Calculated properties

the reaction Ru(dmpd)* + H* → Ru* + Hdmpd* on Ru(10-11), Hdmpd: 2,4-dimethyl-1,3-pentadiene, dmpd: 2,4-dimethylpentadienyl by harmonic transition-state theory on r²SCAN+rVV10//rev-vdW-DF2 (remark: the same calculation in rev-vdW-DF2 missed its lab check on barriers; close to its periodic image, so may depend on the cell's size; the saddle is only one stage's, and another may be higher; DFT didn't follow the whole path; an earlier saddle may be higher) → base-10 logarithm of the per-site forward rate constant in s⁻¹ at 200 °C and unit coverages -2.6, base-10 logarithm of the per-site forward rate constant in s⁻¹ at 300 °C and unit coverages 0.1, base-10 logarithm of the per-site forward rate constant in s⁻¹ at 400 °C and unit coverages 2.1, log10 kb (s⁻¹ per site, unit coverages) at 300 °C 6.5
InGaZnO4 (amorphous, quench rate = 3 K/ps), interstitial H (charge 0; as H on metal; nearest metals Zn at 1.8 Å, Ga at 2.1 Å, Ga at 2.4 Å, Ga at 2.6 Å and Ga at 3.3 Å) by LAK on r²SCAN geometries (remark: not checked against measurements; a learned potential made the glass; the structure isn't a minimum in HSE06; this form is never the stable one in HSE06) → standard deviation of the complete electron paramagnetic resonance line shape from hyperfine coupling to indium, gallium and hydrogen nuclei 17.9 mT, RMS field spread σB of the whole In, Ga and H EPR hyperfine pattern about its center of gravity (largest single-nucleus contribution excluded) 4.9 mT, normalized participation ratio of the spin density (~170-atom cell) 0.037
Ga2O3 (amorphous), O atom (bonded to 3 Ga; 3.18 Å from the defect) at interstitial H (charge -1; as H on metal; nearest metals Ga at 1.6 Å, Ga at 2.2 Å, Ga at 2.5 Å, Ga at 2.6 Å and Ga at 3.2 Å) by HSE06 on r²SCAN geometries (remark: such values missed their lab check; a learned potential made the glass; usually not the lowest form at this charge; includes a lasting rearrangement of the glass) → ¹⁷O quadrupolar coupling constant C_Q 4.16 MHz
SiO2 on the {0001} faces of 4H-SiC, Si atom (bonded to 1 O at 1.66 Å and 4 C at 1.87 to 2.01 Å; bonded to the added C; 0.3 Å into the 4H-SiC from the interface at the C face (000-1) of 4H-SiC) at interstitial C (charge -1; spin moment 1 μB; 2.2 Å into the 4H-SiC from the interface at the C face (000-1) of 4H-SiC) in a stack by DFT-HSE06 (remark: one small model of the interface) → IAO atomic charge of silicon in the electronic ground state 1.31 e
the aqueous cleavage of the Ga-N bond of Ga(OH)2(H2O)-NHGa(OH)2(H2O) (a cluster model of GaN) by HCl, 3 further explicit waters, etchant at 1 mol/L, its parts already together, a path on which the metal first binds the new group by ωB97M-V/C-PCM//B3LYP-D4 (remark: this method missed its lab check; the change with temperature is unreliable; the metal has fewer neighbors than in many solids, so may react far more easily than its film; the metal may hold too few waters; ωB97M-V's barriers on metals are below measured ones; forms with a further bridge, which can be much lower, were left out) → log10 of the pseudo-first-order Eyring rate constant per bond in s⁻¹ at 80 °C and 1 mol/L preassociated etchant 7.3
Σ21 (111) twist grain boundary in diamond-cubic C by DFT-r2SCAN (remark: from thin grains and few k-points, so it can be tenths of an eV off) → highest occupied level minus bulk valence band maximum -0.12 eV, lowest unoccupied level relative to the bulk conduction band minimum 0.18 eV
α-quartz SiO2(0001) with 9.7 geminal silanols per nm², ordered monolayer of the aminosilane C6H17NSi (O-H* + R-SiMe2(NMe2) → O-SiMe2R* + HNMe2, R = ethyl), 3.25 molecules per nm², 2 per cell by optB88-vdW on rev-vdW-DF2 geometries (remark: not checked against measurements) → energy of reaction per attached molecule starting from the unfunctionalised substrate and the gas (negative if downhill) -0.57 eV
zinc-blende Ge0.5Si0.5 (space group F-43m, No. 216), point defect Y_Ge by DD-RSH-CAM (remark: not converged with the cell's size; a charge may not be stable; this method missed its lab check on levels) → luminescence band width at 300 K for capture of an electron by the defect with charge 0 0.27 eV
bare W(110) slab, HfCl4 adsorbed on a full inhibitor layer of acetic acid (bound by AcOH → C2H3O2* + ½ H2; 7.4 per nm²), less one molecule per cell,, 1.48 nm² supercell by optB88-vdW//r²SCAN+rVV10 (remark: not checked against measurements; a better pose may have been missed) → adsorption energy of the intact molecule, negative when bound -0.47 eV
adsorbate-free m-HfO2(-111), ligand transfer O* + PCl3 → O-PCl2* + Cl*, which hands Cl to a top Hf atom (originally bonded to 6 O), 1.31 nm² surface cell by transition-state theory on HSE06-D3(BJ)//r²SCAN+rVV10 (remark: not checked against measurements; the ligand ends on another atom) → lg(k/s⁻¹) at 150 °C, reactant already adsorbed 11.6, lg(k/s⁻¹) at 250 °C, reactant already adsorbed 11.8, lg(k/s⁻¹) at 350 °C, reactant already adsorbed 11.9
oxygen vacancy in amorphous In–Zn–O (In:Zn = 1:1), 162-atom supercell, sample 4 by HISS (remark: a learned potential made the glass; not checked against measurements) → E_CBM − ε(+2/0), each charge state in its own ground-state site -0.07 eV
amorphous InGaZnO_x (In/Ga/Zn molar ratio 1/2/1), O atom (bonded to 3 Ga and 1 Zn at 1.87 to 2.15 Å), non-defective cell, melt-quench realization 3 by DFT-r2SCAN (remark: such values missed their lab check; a learned potential made the glass) → ¹⁷O quadrupolar coupling constant C_Q 3.55 MHz, quadrupolar asymmetry parameter ηQ 0.74